DFT results

compound, symmetry, functional, result
tetragonal Pd1 Ru1 Sc2, "P4/mmm, No. 123", r2SCAN meta-GGA, ρ_calc 7.27 g/cm^3; decomposition energy (negative if stable) -34 meV atom⁻¹; atomization energy per atom 5.45 eV/atom; DOS at the Fermi level 0.26 per eV per atom
cubic Cu3 Li1 Se4 Ti1, "P-43m, No. 215", r²SCAN+rVV10, ρ_calc 5.11 g/cm^3; decomposition energy (negative if stable) -31 meV atom⁻¹; atomization energy per atom 4.11 eV/atom